First-principles data

At the r²SCAN+rVV10 level, rhombohedral Ge2Bi2S5 (R3m) shows a calculated density of 5.577 g/cm3, an average nearest-neighbor distance ⟨dNN⟩ of 2.647 Å, a lattice parameter a of 3.880 Å, a unit-cell parameter c of 49.58 Å and a S-site bond distance averaged over the first neighbor shell of 2.787 Å.